Computed values

GGA-PBEsol predicts that SnGe$_2$O$_6$ [C2/c] (under biaxial strain of +1% in the (001) plane) has an energy relative to the unstrained cell of 1.311 meV/atom and a mean in-plane stress, positive in tension of 1.546 GPa.
CHGNet 0.3.0 (machine-learned potential) gives θ-alumina [C2/m] (under biaxial strain of +0.8% in the (001) plane) an energy relative to the unstrained cell of 1.050 meV/atom and a mean in-plane stress, positive in tension of 2.226 GPa.
MACE-MPA-0 (machine-learned potential) gives Pb2TiSnO6 [Pmm2] (+1.5% biaxial strain in the (010) plane, other dimensions held) an energy relative to the unstrained cell of 4.176 meV/atom and a mean in-plane stress, positive in tension of 3.075 GPa.
MACE-MPA-0 (machine-learned potential) predicts that InAl2P3 [Pmm2] (-2.4% biaxial strain in the (010) plane) has an energy relative to the unstrained cell of 13.68 meV/atom and a mean in-plane stress, positive in tension of -4.038 GPa.
DFT-LDA gives ordered AlP$_{0.5}$As$_{0.5}$ [R3m] (under biaxial strain of +0.5% in the (0001) plane) an energy relative to the unstrained cell of 0.618 meV/atom and a mean in-plane stress, positive in tension of 0.909 GPa.
optB88-vdW gives AuCuSn$_2$ [P-3m1] (uniaxial strain ε = +1.5% along [0001]) (remark: doubtful) an energy relative to the unstrained cell of 1.412 meV/atom.
revPBE predicts that Li$_2$CuSb [F-43m] (under biaxial strain of -1% in the (001) plane) has an energy relative to the unstrained cell of 0.659 meV/atom and a mean in-plane stress, positive in tension of -0.603 GPa.
PET-OMat-S (machine-learned potential) gives In4Ga2P3As3 [Cm] (-2% uniaxial strain along [001]) an energy relative to the unstrained cell of 1.723 meV/atom and a uniaxial stress, positive in tension of -1.057 GPa.